Calculated properties

trigonal Ra3CoNb2O9 [P-3m1, trigonal] by r²SCAN+U → average Bader volume per Ra atom 23.8 Å^3, average Bader volume per Co atom 9.6 Å^3, average Bader volume per Nb atom 9.1 Å^3, average Bader volume per O atom 12.8 Å^3
AlH2P3O10 [P21/c] by r2SCAN meta-GGA → average Bader volume per Al atom 3.1 Å^3, average Bader volume per H atom 1.6 Å^3, average Bader volume per P atom 2.8 Å^3, average Bader volume per O atom 15.9 Å^3
hexagonal SrTiAsO [P6_3mc, hexagonal] by r2SCAN meta-GGA → average Bader volume per Sr atom 18.7 Å^3, average Bader volume per Ti atom 12.3 Å^3, average Bader volume per As atom 36.9 Å^3, average Bader volume per O atom 18.1 Å^3
dolomite-type SrSn(BO3)2 by r2SCAN meta-GGA → average Bader volume per Sr atom 16.9 Å^3, average Bader volume per Sn atom 9.6 Å^3, average Bader volume per B atom 1.6 Å^3, average Bader volume per O atom 14.9 Å^3